Computed values

copper (space group Fm-3m), adsorbed atomic F on the (111) surface, unreconstructed vicinal (557), A-type steps, 12.4 Å terraces, one F per 7.6 Å of step, F in an fcc site at the step, bound to 1 edge and 2 terrace Cu atoms
functional: DFT (PBEsol)
remark: not checked against measurements; on a coarse k-mesh; may be a saddle
site energy referenced to the most favourable position at the step: 0.34 eV